Simulation summary

Calculations on the reaction Al(NMe2)* + 2 F* → AlF2(NMe2)(g) at the added Al atom (originally bonded to 5 F) on AlF3/α-AlF3(01-12) with one AlF3 unit added (1.92 nm² surface cell) with r²SCAN+rVV10 (remark: not checked against measurements) yield an energy cost of releasing the etch product from the surface into the gas phase of 4.04 eV.
Calculations on the reaction Al(NH3)* + 3 F* → Al vacancy + AlF3(NH3)(g) at a top Al atom (originally bonded to 3 F and 3 O) on (0001) surface of fluorinated α-Al2O3, 10.2 F atoms/nm² (restructured surface, 1.37 nm² supercell) with r²SCAN+rVV10 (remark: not checked against measurements; a state may be metastable; the starting site has a lower form; the surface has many rebuilt forms, and lower ones may exist) yield an energy cost of releasing the etch product from the surface into the gas phase of 5.14 eV.